LAK on r²SCAN geometries predicts that a Zn atom (bonded to 4 O and 1 H; to 5 O without the defect; 2.03 Å from the defect) at an O vacancy holding one H (charge +1; as H on metal; the missing O was bonded to 2 In, 1 Ga and 1 Zn; nearest metals Zn at 2.1 Å, Ga at 2.2 Å, In at 2.6 Å, In at 2.7 Å and Ga at 3.3 Å) in low-density a-InGaZnO4 model with ρ = 4.75 g·cm⁻³ (remark: such values missed their lab check; a learned potential made the glass) has a ⁶⁷Zn quadrupolar coupling constant C_Q of -15.4 MHz.